compound  symmetry  experiment  method  remark  result
zincblende ClCu  -  electronic permittivity 3.6 (γ), refractive index 1.9245 (cubic, at 10000 nm, 298 K)  r²SCAN  -  clamped-ion dielectric permittivity ε(∞) 4.50; lattice contribution to the static dielectric constant 2.45; refr. index 2.12; birefringence magnitude 0.000; reflectivity below the band gap 0.129; electronic part of the polarisability (αel) 4.94 Å³ per formula unit
GaIn3O6  Cmc21  -  HSE06  -  clamped-ion dielectric permittivity ε(∞) 4.12; refr. index 2.03; birefringence magnitude 0.041; reflectivity below the band gap 0.116; electronic part of the polarisability (αel) 14.8 Å³ per formula unit
CaO3Zr  Cmcm  CaO3Zr (orthorhombic perovskite, Pnma): refractive index 2.05 (at 589 nm, least principal value)  HSE06  -  clamped-ion dielectric permittivity ε(∞) 4.00; refr. index 2.00; birefringence magnitude 0.020; reflectivity below the band gap 0.111; electronic part of the polarisability (αel) 7.81 Å³ per formula unit
Ga3O7V  R3m  -  r²SCAN  -  clamped-ion dielectric permittivity ε(∞) 3.88; lattice contribution to the static dielectric constant 6.05; refr. index 1.97; birefringence magnitude 0.002; reflectivity below the band gap 0.107; electronic part of the polarisability (αel) 15.3 Å³ per formula unit
cubic Na3PSe4  I-43m  -  HSE06  -  clamped-ion dielectric permittivity ε(∞) 4.61; refr. index 2.15; birefringence magnitude 0.000; reflectivity below the band gap 0.133; electronic part of the polarisability (αel) 25.4 Å³ per formula unit
delta1-LiO4PZn  -  -  r²SCAN  -  clamped-ion dielectric permittivity ε(∞) 2.59; lattice contribution to the static dielectric constant 2.93; refr. index 1.61; birefringence magnitude 0.011; reflectivity below the band gap 0.054; electronic part of the polarisability (αel) 6.82 Å³ per formula unit
Ba2O5Y2  C2/m  -  r²SCAN  -  clamped-ion dielectric permittivity ε(∞) 3.91; lattice contribution to the static dielectric constant 12.7; refr. index 1.98; birefringence magnitude 0.022; reflectivity below the band gap 0.108; electronic part of the polarisability (αel) 18.4 Å³ per formula unit
AgO6SbW  P-31c  -  r²SCAN  -  clamped-ion dielectric permittivity ε(∞) 5.11; lattice contribution to the static dielectric constant 14.5; refr. index 2.26; birefringence magnitude 0.337; reflectivity below the band gap 0.150; electronic part of the polarisability (αel) 16.8 Å³ per formula unit
LiAlMo2O8  P-1  -  HSE06  -  clamped-ion dielectric permittivity ε(∞) 3.32; refr. index 1.82; birefringence magnitude 0.040; reflectivity below the band gap 0.085; electronic part of the polarisability (αel) 15.6 Å³ per formula unit
B3O6Sb  C2  -  HSE06  -  clamped-ion dielectric permittivity ε(∞) 3.16; refr. index 1.78; birefringence magnitude 0.190; reflectivity below the band gap 0.078; electronic part of the polarisability (αel) 11.0 Å³ per formula unit
vanadomalayaite (CaO5SiV)  -  -  r2SCAN+U and HSE06  has imaginary modes  clamped-ion dielectric permittivity ε(∞) 4.14; refr. index 2.03; birefringence magnitude 0.331; reflectivity below the band gap 0.116; electronic part of the polarisability (αel) 11.0 Å³ per formula unit; maximum polar LO phonon wavenumber 1024 cm⁻¹
LuCuO2  R-3m  -  HSE06  -  clamped-ion dielectric permittivity ε(∞) 4.19; refr. index 2.05; birefringence magnitude 0.150; reflectivity below the band gap 0.118; electronic part of the polarisability (αel) 7.12 Å³ per formula unit